DFT results

Crystal & Symmetry & Case & Theory & Remark & Result \\
\hline
Mn5Fe & P-62m & - & PBEsol & - & softest optical mode frequency at q = 0 (negative if unstable) 132.4 1/cm \\
ordered Ga0.75Al0.25N & R3m & - & HSE06 & - & volume 11.1 Å^3/atom \\
Cu2CdGeTe4 & I-42m & +1.6% uniaxial strain along [001] & HSE06 & - & calculated bandgap energy 0.72 eV \\
AuZrPO5 & C2/c & - & HSE06+BSE & - & ground-state direct-exciton binding energy 1.083 eV; lowest dipole-allowed exciton energy 2.958 eV; BSE refractive index at 589 nm 2.090 \\
LaAuZn3 & I4mm & - & r2SCAN & - & density of electronic states g(E) within roughly 0.2 eV on either side of the Fermi level 0.668 states/eV per atom; orientationally averaged unscreened plasma frequency 5.320 eV; Drude plasma frequency for light polarized in the basal plane 5.625 eV; intraband plasma frequency ωp (E ∥ c) 4.649 eV; orientationally averaged ρλ figure of merit 10.31 10⁻¹⁶ Ω m²; product of resistivity and electron mean free path in the ab plane 8.871 10⁻¹⁶ Ω m² \\
AlB4N3P2 & Imm2 & - & PBE0 & - & calculated bandgap energy 2.48 eV \\
Ba2SrB2O6 & R-3m & - & PET-OMAD-S (machine-learned potential) & - & elastic modulus C44 25.72 GPa; polycrystalline Poisson's ratio ν (Hill average) 0.313; polycrystalline P-wave velocity 5.062 km s⁻¹; S-wave velocity of the polycrystalline material 2.642 km s⁻¹; elastic Debye temperature θD 359.2 K \\
Y2HfN3 & I4/mmm & - & PBEsol & without LO-TO splitting & highest-frequency Γ mode without LO–TO splitting 563 1/cm \\